Computed values

HSE06 run on BeZn4Se3Te2 (space group Imm2) finished: calculated largest gap near EF = 2.132 eV, calculated energy gap between occupied and unoccupied states = 2.132 eV
r²SCAN run on Ba2Cu4Zn5 (space group C2/m, monoclinic), (100) surface plane, 10.2 Å thick finished: E_vac − EF = 2.5 eV
SevenNet-0 (machine-learned potential) run on SrIrGaO6 (space group P312, trigonal) finished: atomic volume = 14 A^3/atom
HSE06 run on Sr3SeTe2 (space group Immm, orthorhombic), (001) surface plane, 6.9 Å thick finished: calculated minimum direct energy gap = 1.732 eV
r²SCAN run on TaAuAl (space group P4/nmm, tetragonal), (100) surface plane, 8.5 Å thick finished: average DOS within approximately ±0.2 eV of the Fermi level = 0.548 states/eV per atom
r²SCAN run on La4Al3O10 (space group I4/mmm, tetragonal) finished: unit-cell parameter a = 3.778 Å, unit-cell edge length c = 27.77 Å
HSE06 run on Ag3SI (space group R3), As substituting for S, 1 in 7 finished: calculated largest gap near EF = 0.959 eV, calculated energy gap between occupied and unoccupied states = 0.000 eV [lab value: undoped Ag3SI (β, Pm-3m): optical gap 1.11 eV (298 K, annealed, photoacoustic spectroscopy)]
PBEsol run on ScPd2In7 (space group I4/mmm, tetragonal), (100) surface plane, 9.0 Å thick finished: calculated electronic band gap = 0.0 eV